aqueous cleavage of the Si-O bond of SiF3-OB(OH)3⁻ (a cluster model of borosilicate glass) by acid hydrolysis with H3O⁺, associative attack at 1 molar etchant, with 3 more water molecules included explicitly
functional: ωB97M-V/SMD//B3LYP-D4
remark: this method missed its lab check
ΔG‡ at 25 °C (maximum rise in G from the reactants or any prior minimum): 25.1 kJ mol⁻¹
log10 of the per-bond transition state theory rate in s⁻¹ at 25 °C in 1 M etchant: 8.4
log_10 of the per-bond second-order Eyring rate constant (M⁻¹ s⁻¹) at 25 °C in the dilute limit: 9.1

Si-Si bond cleavage in Si(OH)3-SiH3 (a cluster model of silicon) by HF2⁻ in aqueous solution, plus 3 explicit H2O, etchant conc. 1 M, proceeding associatively on a path other than the lowest found
functional: DLPNO-CCSD(T)/CBS//B3LYP-D4 plus ωB97M-V/SMD solvation
remark: this method missed its lab check
ΔG‡ at 25 °C (maximum rise in G from the reactants or any prior minimum): 62.0 kJ mol⁻¹

cleavage of the Ge–Te bond by aqueous OH⁻ in the GeH2(OH)-TeGeH3 cluster model of GeTe, plus 3 explicit H2O, etchant conc. 1 M, proceeding associatively on a path other than the lowest found
functional: r2SCAN-D4/SMD//B3LYP-D4
remark: this method missed its lab check
ΔG‡ at 25 °C (maximum rise in G from the reactants or any prior minimum): 42.7 kJ mol⁻¹

H3O⁺-mediated hydrolysis of the Si–C bond of the SiC or SiCO model cluster SiF3-CH(SiH3)2 in water, associative attack at 1 molar etchant, with 3 more water molecules included explicitly
functional: ωB97M-V/SMD//B3LYP-D4
remark: this method missed its lab check; probably too high, as the hydronium must stay beside the bond
ΔG‡ at 25 °C (maximum rise in G from the reactants or any prior minimum): 187.0 kJ mol⁻¹
log10 of the per-bond transition state theory rate in s⁻¹ at 25 °C in 1 M etchant: -20.0
log_10 of the per-bond second-order Eyring rate constant (M⁻¹ s⁻¹) at 25 °C in the dilute limit: -20.0

the aqueous oxidation of the Ge-Si bond of GeH2(SiH3)-SiH3 (a cluster model of SiGe) by H2O2, 3 further explicit waters, etchant at 1 mol/L, multistep oxidation
functional: LC-ωPBE-D3(BJ)/SMD//B3LYP-D4
remark: this method missed its lab check; ωB97M-V's barriers for Ge and SiGe are far above those from measured etch rates
ΔG‡ at 25 °C (maximum rise in G from the reactants or any prior minimum): 148.8 kJ mol⁻¹
log10 of the per-bond transition state theory rate in s⁻¹ at 25 °C in 1 M etchant: -13.3

Si-Si bond cleavage in SiH2F-SiH3 (a cluster model of silicon) by OH⁻ in aqueous solution, plus 3 explicit H2O, etchant conc. 1 M, proceeding associatively on a path other than the lowest found
functional: ωB97M-V/SMD//B3LYP-D4
remark: this method missed its lab check; rough, as a constrained structure stands in for a saddle
ΔG‡ at 25 °C (maximum rise in G from the reactants or any prior minimum): 36.1 kJ mol⁻¹

Ta–O bond cleavage in TaO(OH)2-OTaO(OH)2 (a cluster model of Ta2O5) by HF together with H3O⁺ in aqueous solution, with 3 extra waters treated explicitly, 1 mol L⁻¹ preassembled etchant, metal first coordinates the incoming group
functional: ωB97M-V/SMD//B3LYP-D4
remark: this method missed its lab check; the metal has fewer neighbors than in many solids, so may react far more easily than its film; the metal may hold too few waters; ωB97M-V's barriers on metals are below measured ones; forms with a further bridge, which can be much lower, were left out
ΔG‡ at 25 °C (maximum rise in G from the reactants or any prior minimum): 70.9 kJ mol⁻¹
log10 of the Eyring rate constant per bond (s⁻¹) at 25 °C and 1 M preassociated etchant: 0.4

oxidation of the Si-Si bond in the silicon cluster model Si(SiH3)2(OH)-SiH3 by H2O2 in aqueous solution, 1 M etchant, +3 explicit H2O, multi-step oxidation
functional: DLPNO-CCSD(T)/CBS//B3LYP-D4 plus ωB97M-V/SMD solvation
remark: this method missed its lab check
ΔG‡ at 25 °C (maximum rise in G from the reactants or any prior minimum): 109.2 kJ mol⁻¹
log10 of the per-bond transition state theory rate in s⁻¹ at 25 °C in 1 M etchant: -6.3

the aqueous cleavage of the Si-H bond of Si(GeH3)2F-H (a cluster model of SiGe) by water, 3 further explicit waters, in pure water, associative path
functional: r2SCAN-D4/SMD//B3LYP-D4
remark: this method missed its lab check
ΔG‡ at 25 °C (maximum rise in G from the reactants or any prior minimum): 59.2 kJ mol⁻¹
log10 of the pseudo-first-order Eyring rate constant per bond in s⁻¹ at 25 °C in pure water: 2.4

the aqueous cleavage of the Si-Si bond of SiHF2-SiH3 (a cluster model of silicon) by OH⁻, 3 further explicit waters, etchant at 1 mol/L, an alternative to the lowest path found, associative path
functional: DLPNO-CCSD(T)/CBS//B3LYP-D4 plus ωB97M-V/SMD solvation
remark: this method missed its lab check; rough, as a constrained structure stands in for a saddle
ΔG‡ at 25 °C (maximum rise in G from the reactants or any prior minimum): 47.9 kJ mol⁻¹

aqueous cleavage of the Si-O bond of Si(CH2NH2)(OH)2-OSiH3 (a cluster model of a low-k film or a silane's monolayer) by HF, associative attack at 1 molar etchant, with 3 more water molecules included explicitly
functional: PBE0-D3(BJ)/SMD//B3LYP-D4
remark: this method missed its lab check
ΔG‡ at 25 °C (maximum rise in G from the reactants or any prior minimum): 52.8 kJ mol⁻¹
log10 of the per-bond transition state theory rate in s⁻¹ at 25 °C in 1 M etchant: 3.5

aqueous-phase hydrolysis of the Si-O linkage by water in the Si(OH)3-OSiH3 cluster representing SiO2, no further explicit waters, etchant at 1 mol/L, associative path
functional: LC-ωPBE-D3(BJ)/SMD//B3LYP-D4
remark: this method missed its lab check
ΔG‡ at 25 °C (maximum rise in G from the reactants or any prior minimum): 142.9 kJ mol⁻¹
log10 of the pseudo-first-order Eyring rate constant per bond in s⁻¹ at 25 °C in pure water: -12.2

hydrolysis in aqueous acid (H3O⁺) of the silicon–nitrogen bond of SiH3-NHSiH3 (a cluster representing hydrogen-rich nitride or polysilazane), associative attack at 1 molar etchant, with 3 more water molecules included explicitly
functional: LC-ωPBE-D3(BJ)/SMD//B3LYP-D4
remark: this method missed its lab check; rough, as its top isn't a saddle; ωB97M-V's Si-N barriers are far below those from measured etch rates
ΔG‡ at 25 °C (maximum rise in G from the reactants or any prior minimum): 38.0 kJ mol⁻¹
log10 of the per-bond transition state theory rate in s⁻¹ at 25 °C in 1 M etchant: 6.1

aqueous cleavage of the Si-O bond of Si(C(CH3)3)(OH)2-OSiH3 (a cluster model of a low-k film or a silane's monolayer) by OH⁻, associative attack at 1 molar etchant, with 3 more water molecules included explicitly
functional: LC-ωPBE-D3(BJ)/SMD//B3LYP-D4
remark: this method missed its lab check
ΔG‡ at 25 °C (maximum rise in G from the reactants or any prior minimum): 79.6 kJ mol⁻¹
log10 of the per-bond transition state theory rate in s⁻¹ at 25 °C in 1 M etchant: -1.1

the aqueous cleavage of the Si-N bond of Si(NH2)3-N(CH3)2 (a cluster model of SiCN) by HF, 3 further explicit waters, etchant at 1 mol/L, associative path
functional: ωB97M-V/C-PCM//B3LYP-D4
remark: this method missed its lab check; ωB97M-V's Si-N barriers are far below those from measured etch rates
ΔG‡ at 25 °C (maximum rise in G from the reactants or any prior minimum): 22.5 kJ mol⁻¹
log10 of the per-bond transition state theory rate in s⁻¹ at 25 °C in 1 M etchant: 8.8

Si-F cleavage reaction between the OH⁻ anion and halogen-etched silicon in aqueous media (cluster model: Si(SiH3)3-F), associative attack at 1 molar etchant, with 6 more water molecules included explicitly
functional: ωB97M-V/SMD//B3LYP-D4
remark: this method missed its lab check; rough, as its top isn't a saddle
ΔG‡ at 25 °C (maximum rise in G from the reactants or any prior minimum): 20.4 kJ mol⁻¹
log10 of the per-bond transition state theory rate in s⁻¹ at 25 °C in 1 M etchant: 9.2

the aqueous cleavage of the Ge-O bond of Ge(OH)3-OGe(OH)3 (a cluster model of GeO2) by NH3, 3 further explicit waters, etchant at 1 mol/L, associative path
functional: ωB97M-V/SMD//B3LYP-D4
remark: this method missed its lab check
ΔG‡ at 25 °C (maximum rise in G from the reactants or any prior minimum): 56.3 kJ mol⁻¹
log10 of the per-bond transition state theory rate in s⁻¹ at 25 °C in 1 M etchant: 2.9
log_10 of the per-bond second-order Eyring rate constant (M⁻¹ s⁻¹) at 25 °C in the dilute limit: 2.9

the aqueous cleavage of the P-O bond of PO(OH)2-OPO(OH)2 (a cluster model of phosphosilicate glass) by water, 3 further explicit waters, in pure water, direct path with no adduct
functional: DLPNO-CCSD(T)/CBS//B3LYP-D4 plus ωB97M-V/SMD solvation
remark: this method missed its lab check
ΔG‡ at 25 °C (maximum rise in G from the reactants or any prior minimum): 107.6 kJ mol⁻¹
log10 of the pseudo-first-order Eyring rate constant per bond in s⁻¹ at 25 °C in pure water: -6.1

aqueous cleavage of the Si-H bond of Si(OH)-H on an edge of a ten-atom cage cut from silicon and capped with H, as on a (100) face (a cluster model of silicon) by OH⁻, associative attack at 1 molar etchant, with 3 more water molecules included explicitly
functional: PBE0-D3(BJ)/SMD//B3LYP-D4
remark: this method missed its lab check
ΔG‡ at 25 °C (maximum rise in G from the reactants or any prior minimum): 71.7 kJ mol⁻¹
log10 of the per-bond transition state theory rate in s⁻¹ at 25 °C in 1 M etchant: 0.2

the aqueous cleavage of the Si-Cl bond of Si(SiH3)3-Cl (a cluster model of silicon after a halogen's etch) by water (helped by HF), 3 further explicit waters, etchant at 1 mol/L, associative path
functional: ωB97M-V/SMD//B3LYP-D4
remark: this method missed its lab check; the vibrations don't confirm a saddle
ΔG‡ at 25 °C (maximum rise in G from the reactants or any prior minimum): 34.6 kJ mol⁻¹
log10 of the per-bond transition state theory rate in s⁻¹ at 25 °C in 1 M etchant: 6.7
log_10 of the per-bond second-order Eyring rate constant (M⁻¹ s⁻¹) at 25 °C in the dilute limit: 6.7

oxidation of Si(GeH3)(SiH3)(OH)-SiH3 (a cluster analogue of SiGe) at its Si-Si linkage by H2O2 in aqueous media, 1 M etchant, +3 explicit H2O, multi-step oxidation
functional: r2SCAN-D4/SMD//B3LYP-D4
remark: this method missed its lab check
ΔG‡ at 25 °C (maximum rise in G from the reactants or any prior minimum): 61.6 kJ mol⁻¹
log10 of the per-bond transition state theory rate in s⁻¹ at 25 °C in 1 M etchant: 2.0

aqueous-phase hydrolysis of the Si-O linkage by water in the Si(OSiH3)3-OSiH3 cluster representing SiO2, pure water, 3 explicit water molecules added, via the associative pathway
functional: PBE0-D3(BJ)/SMD//B3LYP-D4
remark: this method missed its lab check
ΔG‡ at 25 °C (maximum rise in G from the reactants or any prior minimum): 87.2 kJ mol⁻¹
log10 of the pseudo-first-order Eyring rate constant per bond in s⁻¹ at 25 °C in pure water: -2.5

Ga(OH)2(H2O)-OSn(OH)3 + HF reaction in water (Ga-O cleavage, cluster model of In, Ga, Zn or Sn oxide, e.g. IGZO, ITO), 3 additional explicit waters, etchant concentration 1 mol/L, via initial coordination of the entering group to the metal
functional: r2SCAN-D4/SMD//B3LYP-D4
remark: this method missed its lab check; the metal has fewer neighbors than in many solids, so may react far more easily than its film; the metal may hold too few waters; ωB97M-V's barriers on metals are below measured ones; forms with a further bridge, which can be much lower, were left out
ΔG‡ at 25 °C (maximum rise in G from the reactants or any prior minimum): 44.1 kJ mol⁻¹
log10 of the per-bond transition state theory rate in s⁻¹ at 25 °C in 1 M etchant: 5.1

aqueous cleavage of the In-O bond of In(OH)2(H2O)-OGa(OH)2(H2O) (a cluster model of an oxide of In, Ga, Zn or Sn, such as IGZO or ITO) by HCl, with 3 extra waters treated explicitly, 1 mol L⁻¹ preassembled etchant, metal first coordinates the incoming group
functional: PBE0-D3(BJ)/SMD//B3LYP-D4
remark: this method missed its lab check; the metal has fewer neighbors than in many solids, so may react far more easily than its film; the metal may hold too few waters; ωB97M-V's barriers on metals are below measured ones; forms with a further bridge, which can be much lower, were left out
ΔG‡ at 25 °C (maximum rise in G from the reactants or any prior minimum): 34.5 kJ mol⁻¹
log10 of the Eyring rate constant per bond (s⁻¹) at 25 °C and 1 M preassociated etchant: 6.7

the aqueous cleavage of the Si-C bond of Si(OH)3-CH2SiH3 (a cluster model of SiC or SiCO) by acid hydrolysis with H3O⁺, no further explicit waters, etchant at 1 mol/L, direct path with no adduct
functional: LC-ωPBE-D3(BJ)/SMD//B3LYP-D4
remark: this method missed its lab check; with so few waters the separated reactants lie too high, so the etchant seems too reactive
ΔG‡ at 25 °C (maximum rise in G from the reactants or any prior minimum): 122.2 kJ mol⁻¹
log10 of the per-bond transition state theory rate in s⁻¹ at 25 °C in 1 M etchant: -8.6

the aqueous cleavage of the Si-H bond of SiHF2-H by OH⁻, 3 further explicit waters, etchant at 1 mol/L, an alternative to the lowest path found, associative path
functional: LC-ωPBE-D3(BJ)/SMD//B3LYP-D4
remark: this method missed its lab check; rough, as a constrained structure stands in for a saddle
ΔG‡ at 25 °C (maximum rise in G from the reactants or any prior minimum): 91.5 kJ mol⁻¹

Si–O bond cleavage in Si(OSiH3)2F-OSiH3 (a cluster model of SiO2) by H2O2 in aqueous solution with the reagent's O–O bond left intact, associative attack at 1 molar etchant, with 3 more water molecules included explicitly
functional: LC-ωPBE-D3(BJ)/SMD//B3LYP-D4
remark: this method missed its lab check
ΔG‡ at 25 °C (maximum rise in G from the reactants or any prior minimum): 86.6 kJ mol⁻¹
log10 of the per-bond transition state theory rate in s⁻¹ at 25 °C in 1 M etchant: -2.4

aqueous oxidation of the Si-H bond of Si(SiH3)(NH2)(OH)-H (a cluster model of silicon with nitrogen) by peracetic acid, 1 M etchant, +3 explicit H2O, multi-step oxidation
functional: ωB97M-V/SMD//B3LYP-D4
remark: this method missed its lab check; probably overstates the barrier, as another protonated group would leave first
ΔG‡ at 25 °C (maximum rise in G from the reactants or any prior minimum): 56.3 kJ mol⁻¹
log10 of the per-bond transition state theory rate in s⁻¹ at 25 °C in 1 M etchant: 2.9
log_10 of the per-bond second-order Eyring rate constant (M⁻¹ s⁻¹) at 25 °C in the dilute limit: 4.6

aqueous-phase acidic Si–Cl hydrolysis with H3O⁺ in a SiH(SiH3)2–Cl cluster representing silicon after halogen etching, direct reaction in 1 M etchant without forming an adduct, 3 extra explicit solvent waters
functional: ωB97M-V/C-PCM//B3LYP-D4
remark: this method missed its lab check; probably too high, as the hydronium must stay beside the bond
ΔG‡ at 25 °C (maximum rise in G from the reactants or any prior minimum): 110.9 kJ mol⁻¹
log10 of the per-bond transition state theory rate in s⁻¹ at 25 °C in 1 M etchant: -6.6

aqueous-phase hydrolysis of the Si-O linkage by H3O⁺ in the Si(OSiH3)2(CH3)-OSiH3 cluster representing a low-κ organosilicate dielectric, associative attack at 1 molar etchant, with 3 more water molecules included explicitly
functional: PBE0-D3(BJ)/SMD//B3LYP-D4
remark: this method missed its lab check; probably too high, as the hydronium must stay beside the bond
ΔG‡ at 25 °C (maximum rise in G from the reactants or any prior minimum): 96.9 kJ mol⁻¹
log10 of the per-bond transition state theory rate in s⁻¹ at 25 °C in 1 M etchant: -4.2

Si–Br bond-breaking reaction in water between HF and the Si(SiH3)3–Br cluster model of halogen-etched Si, no further explicit waters, etchant at 1 mol/L, direct path with no adduct
functional: r2SCAN-D4/SMD//B3LYP-D4
remark: this method missed its lab check
ΔG‡ at 25 °C (maximum rise in G from the reactants or any prior minimum): 144.2 kJ mol⁻¹
log10 of the per-bond transition state theory rate in s⁻¹ at 25 °C in 1 M etchant: -12.5

the aqueous cleavage of the Ga-O bond of Ga(OH)2(H2O)-OZn(OH)(H2O)2 (a cluster model of an oxide of In, Ga, Zn or Sn, such as IGZO or ITO) by H2O2 (keeping its O-O bond), 3 further explicit waters, etchant at 1 mol/L, a path on which the metal first binds the new group
functional: LC-ωPBE-D3(BJ)/SMD//B3LYP-D4
remark: this method missed its lab check; the metal has fewer neighbors than in many solids, so may react far more easily than its film; the metal may hold too few waters; ωB97M-V's barriers on metals are below measured ones; forms with a further bridge, which can be much lower, were left out
ΔG‡ at 25 °C (maximum rise in G from the reactants or any prior minimum): 50.1 kJ mol⁻¹
log10 of the per-bond transition state theory rate in s⁻¹ at 25 °C in 1 M etchant: 4.0